MgO2Sn (P4mm, tetragonal) by r²SCAN+rVV10 -> electron effective mass 0.49 m_e